Simulation summary

| crystal | system | method | remark | initial-state contribution to the Zn 1s binding energy shift from the average over Zn atoms in the defect-free film [eV] | initial-state Zn 1s core-level binding energy shift relative to the same atom in the defect-free structure [eV] |
|---|---|---|---|---|---|
| amorphous In-Ga-Zn-O (In:Ga:Zn = 1:3:2) | Zn atom (bonded to 4 O and 1 H; to 4 O without the defect; 2.05 Å from the defect) at interstitial H (charge -1; as H on metal; nearest metals Ga at 1.6 Å, Zn at 2.0 Å, Ga at 2.6 Å, Ga at 2.9 Å and Ga at 3.0 Å) | r²SCAN | not checked against measurements; a learned potential made the glass; usually not the lowest form at this charge; without the cell's charged background, about 0.2 eV higher per unit of positive charge; with the core hole its sign may differ | -0.26 | 0.10 |
| melt-quenched amorphous InGaZnO4 (quench rate 3 K/ps) | Zn atom (bonded to 4 O; 3.92 Å from the defect) at an O vacancy holding one H (charge -1; as H on metal; the missing O was bonded to 2 In and 1 Ga; nearest metals Ga at 1.7 Å, In at 1.8 Å, In at 2.2 Å, Ga at 3.3 Å and Zn at 3.5 Å) | r²SCAN | not checked against measurements; a learned potential made the glass; it may ionize in a larger cell; metals trap two of the electrons, and in HSE06 such forms are almost never as stable as charge +1; without the cell's charged background, about 0.2 eV higher per unit of positive charge; with the core hole its sign may differ | 0.13 | -0.06 |
| amorphous In-Ga-Zn oxide (In:Ga:Zn = 2:1:2) | Zn atom (bonded to 4 O; 3.67 Å from the defect) at interstitial H (charge -1; as H on metal; nearest metals Zn at 1.6 Å, In at 2.1 Å, Zn at 2.5 Å, Ga at 2.5 Å and Zn at 3.2 Å) | r²SCAN | not checked against measurements; a learned potential made the glass; usually not the lowest form at this charge; includes a lasting rearrangement of the glass; without the cell's charged background, about 0.2 eV higher per unit of positive charge; with the core hole its sign may differ | 0.19 | -0.01 |
| amorphous In-Ga-Zn oxide (In:Ga:Zn = 5:1:6) | Zn atom (bonded to 4 O; 3.55 Å from the defect) at interstitial H (charge -1; as a hydroxyl; nearest metals Zn at 2.4 Å, Zn at 2.5 Å, In at 2.6 Å, In at 2.6 Å and In at 3.1 Å) | r²SCAN | not checked against measurements; a learned potential made the glass; it may ionize in a larger cell; metals trap two of the electrons, and in HSE06 such forms are almost never as stable as charge +1; includes a lasting rearrangement of the glass; without the cell's charged background, about 0.2 eV higher per unit of positive charge; with the core hole its sign may differ | -0.17 | -0.05 |
| amorphous In-Ga-Zn oxide (In:Ga:Zn = 4:2:3) | Zn atom (bonded to 4 O; 3.92 Å from the defect) at an O vacancy holding two H (charge +2; as one H on metal and a hydroxyl; the missing O was bonded to 4 In; nearest metals In at 2.1 Å, In at 2.3 Å, In at 2.6 Å, In at 2.6 Å and In at 3.3 Å) | r²SCAN | not checked against measurements; a learned potential made the glass; without the cell's charged background, about 0.2 eV higher per unit of positive charge; with the core hole its sign may differ | -0.26 | -0.05 |
| amorphous In-Ga-Zn-O (In:Ga:Zn = 1:3:6) | Zn atom (bonded to 5 O; 2.70 Å from the defect) at an O vacancy holding one H (charge -1; as H on metal; the missing O was bonded to 1 Ga and 2 Zn; nearest metals Ga at 1.5 Å, Zn at 1.7 Å, Zn at 1.8 Å, Zn at 2.7 Å and Ga at 3.3 Å) | r²SCAN | not checked against measurements; a learned potential made the glass; metals trap two of the electrons, and in HSE06 such forms are almost never as stable as charge +1; without the cell's charged background, about 0.2 eV higher per unit of positive charge; with the core hole its sign may differ | -0.23 | 0.21 |
| amorphous GaZnO_x (Ga/Zn = 1/2) | Zn atom (bonded to 4 O; 3.55 Å from the defect) at an O vacancy (charge 0; the missing O was bonded to 1 Ga and 2 Zn; nearest metals Ga at 1.5 Å, Zn at 1.6 Å, Zn at 2.0 Å, Ga at 3.1 Å and Zn at 3.6 Å) | r²SCAN | not checked against measurements; a learned potential made the glass; with the core hole its sign may differ | 0.28 | -0.01 |
| amorphous InZnO_x (In/Zn = 1/3) | Zn atom (bonded to 4 O; 2.49 Å from the defect) at an O vacancy (charge +2; the missing O was bonded to 4 Zn; nearest metals Zn at 2.4 Å, Zn at 2.5 Å, Zn at 2.5 Å, Zn at 2.6 Å and Zn at 2.8 Å) | r²SCAN | not checked against measurements; a learned potential made the glass; without the cell's charged background, about 0.2 eV higher per unit of positive charge; with the core hole its sign may differ | 0.69 | 0.74 |
| amorphous GaZnO_x (Ga/Zn = 1/5) | Zn atom (with a share of the trapped electrons; neighbours O at 1.95, 2.09 and 2.10 Å; nearest metal Zn at 2.46 Å; 3.05 Å from the defect) at interstitial H (charge -1; as a hydroxyl; nearest metals Zn at 2.5 Å, Zn at 2.6 Å, Zn at 2.7 Å, Zn at 3.0 Å and Zn at 3.0 Å) | r²SCAN | not checked against measurements; a learned potential made the glass; it may ionize in a larger cell; metals trap two of the electrons, and in HSE06 such forms are almost never as stable as charge +1; without the cell's charged background, about 0.2 eV higher per unit of positive charge; with the core hole its sign may differ | -0.02 | 0.82 |
| amorphous InZnO_x (In/Zn = 1/5) | Zn atom (bonded to 4 O; 2.26 Å from the defect) at an O vacancy holding one H (charge +1; as H on metal; the missing O was bonded to 1 In and 4 Zn; nearest metals Zn at 1.8 Å, Zn at 2.2 Å, In at 2.2 Å, Zn at 2.6 Å and Zn at 2.7 Å) | r²SCAN | not checked against measurements; a learned potential made the glass; without the cell's charged background, about 0.2 eV higher per unit of positive charge; with the core hole its sign may differ | 0.09 | -0.23 |
| amorphous In-Ga-Zn-O (In:Ga:Zn = 1:1:4) | Zn atom (bonded to 4 O; 3.22 Å from the defect) at interstitial H (charge -1; as H on metal; nearest metals Zn at 1.7 Å, In at 1.8 Å, Zn at 2.6 Å, Ga at 3.2 Å and Zn at 3.2 Å) | r²SCAN | not checked against measurements; a learned potential made the glass; usually not the lowest form at this charge; without the cell's charged background, about 0.2 eV higher per unit of positive charge; with the core hole its sign may differ | -0.10 | -0.13 |
| amorphous InZnO_x (In/Zn = 1/2) | Zn atom (bonded to 4 O; 4.00 Å from the defect) at interstitial H (charge -1; as H on metal; nearest metals In at 1.9 Å, In at 1.9 Å, In at 3.1 Å, Zn at 3.1 Å and Zn at 3.2 Å) | r²SCAN | not checked against measurements; a learned potential made the glass; usually not the lowest form at this charge; without the cell's charged background, about 0.2 eV higher per unit of positive charge; with the core hole its sign may differ | 0.30 | 0.12 |